Calculated properties

At the GGA-PBEsol level, α-LiFeO2-type lithium indate ((100) biaxial strain, ε∥ = +3.6%, ε⊥ = 0) shows a static dielectric constant of 32.7.

At the GGA-PBEsol level, Hg3MgO4 (#6) shows a mean atomic volume of 16.0 Å³ per atom.

At the LDA level, yttrium(III) oxide (#11) (+0.75% equibiaxial strain in (010)) shows a hole eff. mass (directional harmonic avg.) of 1.172 m0, a strain energy per atom of 1.700 meV per atom and an average in-plane stress (tensile positive) of 2.745 GPa.

At the r²SCAN level, SnW3Se8 (#25) shows a calculated energy gap of 0.00 eV.